Simulation summary

With r²SCAN+rVV10, we obtain for the ligand transfer F* + HCl → Cl* + HF, which hands Cl to a top Y atom (originally bonded to 8 F) on YF3(010) (1.66 nm² cell) a length of the new Cl-Y bond in the product of 2.74 Å.